Relaxed structures from a DFT study of B on Si's site near the interface of SiO2 on Si0.75Ge0.25(001) strained to Si

They can include metastable forms and reference structures, such as a clean host or a free molecule. Learned potentials proposed many of the starting structures, and made any amorphous part.

A periodic cell (BGe40H12O138Si225, charge -1), relaxed in HSE06:
416
Lattice="10.8886 10.8886 0 -10.8886 10.8886 0 0.5327 0.1803 30.2467" pbc="T T T"
O -8.063 8.19 0.168
O 2.824 8.19 0.177
O -2.559 2.709 0.269
O -2.557 13.595 0.274
Si 1.668 7.093 0.612
Si -6.942 9.31 0.642
Si 3.944 9.313 0.647
Si -6.467 15.008 0.643
Si 4.418 15.013 0.636
Si 1.668 17.984 0.608
Si -9.592 12.148 0.701
Si 1.294 12.152 0.719
Si -1.437 3.772 0.849
Si -3.42 7.372 0.784
Si -1.728 9.106 0.759
Si -3.634 12.448 0.774
Si 7.255 12.451 0.774
Si -3.418 18.265 0.781
Si -1.724 20.002 0.752
Si -1.439 14.663 0.853
Si 2.831 5.414 1.859
Si 2.832 16.307 1.859
Si -2.558 5.515 1.988
Si -5.296 8.197 1.955
Si 0.103 8.198 1.98
Si 5.593 8.198 1.955
Si -8.061 10.913 1.981
Si 2.828 10.914 1.99
Si -2.561 16.407 1.989
Si 0.104 19.089 1.976
Si -2.587 10.846 2.105
Si 8.301 10.848 2.104
Si -5.203 13.65 2.062
Si 5.683 13.654 2.056
Si 0.06 2.588 2.172
Si 0.063 13.49 2.182
Si 1.513 4.056 3.312
Si -6.677 6.778 3.269
Si 4.211 6.777 3.269
Si -6.675 12.289 3.327
Si 4.215 12.292 3.328
Si 1.517 14.954 3.318
Si -3.889 4.143 3.403
Si -1.183 6.803 3.385
Si -9.411 9.545 3.353
Si -4.026 9.547 3.412
Si 1.476 9.544 3.357
Si 6.863 9.548 3.412
Si -3.888 15.032 3.406
Si -1.182 17.695 3.383
Si -1.268 12.169 3.523
Si 9.619 12.168 3.523
Si -8.013 8.168 4.667
Si -2.586 8.183 4.719
Si 2.875 8.166 4.669
Si -8.01 13.642 4.719
Si 2.88 13.645 4.721
Ge 5.54 16.337 4.748
Si -2.586 19.073 4.718
Si -2.576 2.753 4.786
Ge 0.152 5.401 4.756
Ge 0.128 10.819 4.845
Ge -5.374 10.911 4.787
Ge 5.516 10.913 4.787
Si -2.574 13.641 4.787
Ge -5.35 16.336 4.75
Ge 0.153 16.296 4.757
Ge 0.129 21.708 4.842
Ge 1.537 6.822 6.137
Si -6.727 9.502 6.14
Si 4.162 9.503 6.139
Ge 1.54 17.715 6.138
Si -1.22 4.058 6.177
Ge -3.942 6.838 6.154
Si -1.274 9.476 6.195
Ge -9.369 12.28 6.159
Ge -3.957 12.294 6.182
Ge 1.52 12.281 6.158
Ge 6.932 12.296 6.183
Si -1.218 14.948 6.175
Si -6.695 14.967 6.158
Si 4.197 14.969 6.158
Ge -3.942 17.726 6.152
Si -1.273 20.367 6.193
Si -2.578 5.424 7.523
Si 0.114 8.148 7.536
Si -5.346 8.197 7.533
Si 5.544 8.199 7.532
Si -8.038 10.868 7.536
Si 2.852 10.87 7.535
Si -2.577 16.314 7.522
Si 2.876 16.331 7.549
Si 0.116 19.041 7.534
Si 0.124 2.726 7.563
Si 2.873 5.441 7.551
Si -2.593 10.88 7.553
Si 8.297 10.883 7.551
Si -5.341 13.646 7.552
Si 0.126 13.618 7.562
Si 5.55 13.649 7.554
Si 1.513 4.065 8.899
Si -1.241 6.788 8.886
Si 4.203 6.835 8.91
Si -3.972 9.532 8.9
Si 1.482 9.509 8.883
Si 6.92 9.534 8.897
Si -6.705 12.271 8.871
Si -1.253 12.263 8.915
Si 4.185 12.273 8.87
Si 9.635 12.262 8.92
Si -3.935 14.969 8.894
Si 1.516 14.957 8.896
Si 6.955 14.971 8.9
Si -1.238 17.681 8.88
Si 4.202 17.724 8.913
Si 1.482 20.398 8.886
Si -2.599 8.155 10.228
Si -2.593 19.049 10.224
Ge 0.113 5.402 10.281
Si 2.847 8.202 10.282
Ge -5.365 10.914 10.274
Ge 0.111 10.863 10.288
Ge 5.529 10.918 10.271
Si -8.01 13.621 10.276
Si -2.593 13.634 10.296
Si 2.882 13.626 10.274
Si 8.296 13.635 10.301
Ge -5.31 16.331 10.283
Ge 0.119 16.299 10.273
Ge 5.576 16.332 10.29
Si 2.844 19.087 10.285
Ge 0.11 21.748 10.291
Si -1.292 9.476 11.634
Si 9.6 9.474 11.642
Si -1.239 4.06 11.715
Ge -3.922 6.831 11.711
Ge 1.512 6.793 11.682
Si -6.734 9.574 11.683
Si 4.162 9.577 11.679
Ge -9.358 12.254 11.684
Ge -4.003 12.309 11.712
Ge 1.533 12.259 11.68
Ge 6.888 12.31 11.715
Si -6.668 14.957 11.681
Si -1.238 14.957 11.695
Si 4.216 14.963 11.689
Ge -3.916 17.72 11.696
Ge 1.507 17.686 11.69
Si 0.044 8.117 13.007
Si -5.356 8.24 13.005
Si 5.549 8.243 12.991
Si -2.663 10.818 12.982
Si 8.229 10.822 12.983
Si 0.146 13.613 13.038
Si 0.041 19.003 13.024
Si 0.142 2.703 13.056
Si -2.567 5.424 13.109
Si 2.918 5.426 13.065
Si -8.042 10.898 13.147
Si 2.862 10.912 13.141
Si -2.556 16.321 13.091
Si 2.908 16.316 13.075
Si -5.364 13.679 13.166
Si 5.523 13.681 13.168
Si -1.278 12.178 14.233
Si 1.424 9.438 14.315
Si 9.614 12.152 14.265
Si 1.411 20.327 14.341
Si 1.559 4.047 14.395
Si 4.267 6.887 14.361
Si -4.021 9.534 14.42
Si 6.885 9.526 14.414
Si 1.535 14.951 14.408
Si 4.235 17.789 14.381
Si -1.252 6.81 14.485
Si -3.92 15.032 14.494
Si 6.956 15.02 14.52
Si -1.261 17.694 14.496
Si -6.718 12.312 14.56
Si 4.173 12.326 14.574
Si 10.884 10.734 15.644
Si 0.006 10.759 15.58
Si 2.814 8.162 15.697
Si -2.513 13.54 15.669
Si 8.371 13.523 15.689
Si 2.768 19.033 15.734
Ge 0.206 5.418 15.781
Ge 5.786 5.774 15.84
Si -2.638 8.22 15.794
Si 8.276 8.243 15.801
Ge 0.194 16.318 15.811
Ge -5.158 5.752 15.853
Ge -5.316 10.923 15.906
Ge 5.589 10.917 15.89
Si 3.022 2.983 15.951
Si 2.998 13.886 15.955
O 1.062 0.914 16.292
O 1.06 11.775 16.309
Si -0.822 3.637 16.942
Si -0.824 14.517 16.951
Si 4.223 4.622 17.073
Si 1.813 6.573 17.099
Si -6.944 9.617 17.091
Si 3.971 9.616 17.087
Si -1.489 9.762 17.073
Si 7.317 12.028 17.149
Si -3.587 12.074 17.13
Si 4.135 15.545 17.111
Si 9.443 9.698 17.185
Si 1.708 17.518 17.204
Si 0.796 2.036 17.429
O 2.305 2.647 17.442
Si 0.788 12.908 17.437
O 2.296 13.517 17.448
Ge -3.97 7.189 17.494
Ge 6.972 7.197 17.505
O 3.025 5.61 17.631
O -2.524 10.92 17.624
O 8.377 10.889 17.659
O 2.952 16.534 17.685
H 3.031 10.546 17.769
H -7.859 10.559 17.789
H -1.268 4.028 18.29
O -5.833 14.911 18.335
H -1.267 14.871 18.308
O 4.982 14.895 18.343
O 1.081 7.21 18.404
O -0.909 8.965 18.385
O 6.778 12.923 18.404
O -4.046 12.965 18.415
O 0.936 18.207 18.401
O -0.929 19.761 18.451
Si -5.561 8.582 18.614
Si 5.357 8.572 18.604
O 0.268 1.286 18.751
O 0.288 12.135 18.768
O -3.374 4.485 19.138
Si -0.271 7.677 19.14
Si 6.287 14.305 19.081
Si -4.511 14.367 19.085
O -3.291 15.432 19.125
O -1.229 17.395 19.087
B -0.299 18.57 19.099
O -1.317 6.428 19.181
Si -2.897 6.032 19.368
Si -2.745 16.98 19.36
O -4.952 9.868 19.455
O 5.932 9.868 19.453
O 4.765 7.548 19.751
O -6.126 7.552 19.766
Si 0.03 1.214 20.343
Si 0.015 12.141 20.353
O 0.057 18.93 20.46
O 0.154 8.153 20.625
O -4.992 14.047 20.581
O 5.812 13.989 20.576
O -1.57 12.065 20.729
O 9.338 12.108 20.75
O 0.646 21.588 20.848
O 0.732 2.539 20.928
Si -5.252 10.428 20.948
Si 5.635 10.422 20.948
O 0.641 13.501 20.918
O -3.152 6.332 20.957
O 0.693 10.789 20.951
O -6.199 11.727 20.991
O 4.613 11.67 21.002
O -3.062 17.233 20.958
O -7.58 13.906 21.219
O 3.23 13.853 21.224
Si -6.335 7.699 21.369
Si 4.6 7.67 21.36
Si 4.687 13.226 21.437
Si -6.122 13.282 21.433
Si -0.041 20.205 21.391
Si 0.049 9.446 21.586
O -3.847 10.865 21.59
O 7.016 10.96 21.563
O 1.6 4.943 21.666
O 3.081 7.242 21.718
O 9.283 9.669 21.711
O 1.581 15.853 21.661
O 3.046 18.151 21.723
Si 1.827 3.323 21.798
O -5.998 9.239 21.765
O 4.948 9.203 21.776
Si -2.295 11.13 21.846
Si 8.593 11.116 21.806
Si 1.766 14.238 21.799
O -1.528 9.709 21.857
O -5.348 6.741 22.21
O 5.588 6.695 22.175
Si -3.871 6.133 22.397
Si -3.797 17.031 22.381
Si 2.354 6.067 22.553
Si 2.329 16.969 22.555
O -3.935 4.574 22.847
O 0.679 19.956 22.824
O -3.849 15.48 22.877
O 0.796 9.164 22.98
O 5.191 13.418 22.965
O -5.627 13.456 22.966
O 1.618 2.785 23.303
O 8.773 11.736 23.286
O -2.146 11.831 23.285
O 1.53 13.697 23.3
O 3.482 16.139 23.34
O 3.496 5.259 23.361
O 1.361 6.708 23.649
O -3.144 6.958 23.588
O -3.112 17.88 23.586
O 1.366 17.595 23.683
Si -4.644 14.422 23.815
Si 6.196 14.379 23.791
H 2.05 3.224 24.039
H 1.966 14.128 24.039
Si 0.668 18.993 24.097
Si 0.684 8.077 24.163
O -0.846 7.765 24.493
O 7.232 13.435 24.587
O -0.818 18.658 24.58
Si -2.791 12.106 24.728
Si 8.105 12.078 24.7
O -3.655 13.468 24.663
Si 3.948 5.122 24.891
Si -2.286 7.237 24.927
O 5.332 15.203 24.886
O -5.523 15.254 24.892
Si 3.933 15.997 24.87
Si -2.274 18.131 24.943
O -3.707 10.827 25.168
O 7.179 10.822 25.18
O 1.435 19.691 25.327
O 1.385 8.648 25.483
O 2.747 15.115 25.55
O 4.097 17.448 25.542
O 2.774 4.214 25.559
O 4.07 6.571 25.574
O -1.56 12.336 25.75
O 9.321 12.359 25.729
O -2.138 5.844 25.755
O -2.158 16.724 25.759
O -2.931 8.388 25.879
O 7.954 8.381 25.901
O -5.448 8.838 25.967
O 5.44 8.836 25.974
H 2.844 10.616 26.108
Si -4.006 9.57 26.154
Si 6.884 9.567 26.164
H -8.001 10.679 26.17
O 0.762 2.71 26.392
O 0.765 13.587 26.396
Si -6.356 7.663 26.637
Si -8.74 9.487 26.597
Si 4.548 7.664 26.664
Si 2.15 9.446 26.657
Si 2.039 3.584 26.849
Si 2.038 14.471 26.846
Si -0.734 2.252 26.857
Si -0.727 13.133 26.87
O -1.529 3.629 27.214
Si -1.915 5.208 27.224
O -7.685 8.389 27.212
O -1.523 14.509 27.214
Si -1.912 16.088 27.223
O 3.242 8.4 27.282
O -7.774 13.53 27.595
O 3.124 13.528 27.575
O -3.968 10.194 27.658
O 6.917 10.189 27.669
O -5.587 15.047 27.665
O 5.302 15.051 27.659
O 1.046 20.83 27.703
O 1.62 4.798 27.817
O -5.521 6.846 27.775
O 5.398 6.839 27.781
O 1.084 9.956 27.768
O 1.624 15.673 27.829
O -0.709 6.039 27.947
O -0.703 16.922 27.938
O -3.292 5.394 28.041
O -5.527 12.344 27.995
O 5.366 12.349 27.998
O -0.534 12.081 28.095
O 10.345 12.081 28.076
O -3.279 16.259 28.061
Si -6.319 13.724 28.263
Si 4.571 13.728 28.257
Si -4.859 16.342 28.338
Si 6.017 16.354 28.329
Si -4.734 11.131 28.731
Si 6.153 11.133 28.737
Si 0.579 5.54 28.799
Si 0.14 10.773 28.794
Si 11.033 10.77 28.758
Si 0.581 16.425 28.799
O -0.959 9.757 29.428
O 9.94 9.767 29.425
O 1.389 6.731 29.529
O 1.39 17.618 29.528
H -3.167 7.312 29.598
O -5.775 10.203 29.556
O 5.106 10.211 29.562
H -3.167 18.201 29.596
O -3.668 11.836 29.711
O 7.22 11.835 29.716
O -6.469 14.031 29.846
O 4.408 14.041 29.839
O 0.028 4.469 29.864
O 0.023 15.361 29.868
O -5.107 16.258 29.944
O 5.777 16.265 29.936
H 2.392 2.419 30.019
O -9.867 11.242 30.027
H 2.387 13.28 30.002
O 0.977 11.242 30.089
